DFT-PBEsol gives hexagonal vanadium diboride (at 5 GPa) an intrinsic resistivity at 300 K of 7.0 uOhm cm. Measurements on VB2 (AlB2 type, P6/mmm) at ambient pressure find a resistivity of 16 μΩ cm (293 K).